Calculated properties

Zr4CN3 (Pmmm); DFT-PBEsol; Debye temperature Θ_D from the average sound velocity 699.0 K
TaNbFe (Imma); DFT-PBEsol; Debye temperature Θ_D from the average sound velocity 322.2 K